First-principles data

[r²SCAN ΔSCF] cubic diamond (carbon), sulfur substitutional next to a magnesium substitutional (S_C–Mg_C), charge 0, atom: Mg with 9 C at 1.80 to 2.29 Å and 1 S at 2.15 Å, part of the defect (remark: such values missed their lab check, which had only other elements; one k-point can split like atoms by about 0.3 eV; the frozen core may make Mg's shifts 10 to 20% too large): core-level Mg 2p binding-energy shift (relative to Mg on C's site at charge -2) = 3.60 eV, initial-state part of the Mg 2p shift (relative to Mg on C's site at charge -2) = 3.49 eV, final-state (screening) part of the Mg 2p shift (relative to Mg on C's site at charge -2) = 0.11 eV
[HSE06 ΔSCF on r²SCAN geometries] monoclinic hafnia (space group P2_1/c, No. 14), copper at an interstitial site next to magnesium on the hafnium site (Cu_i–Mg_Hf), charge +1, atom: Mg with 7 O at 2.02 to 2.58 Å and 1 Cu at 2.51 Å, part of the defect (remark: such values missed their lab check, which had only other elements; the frozen core may make Mg's shifts 10 to 20% too large): core-level Mg 2p binding-energy shift (relative to Mg on Hf's site at charge -2) = 0.67 eV